Simulation summary

When Al3Ga3S6Te2Se (Cm) is calculated with BEEF-vdW, the AlGaS2Se–AlGaS2Te mixing energy (Cm endmembers as reference) is 0.931 meV per atom.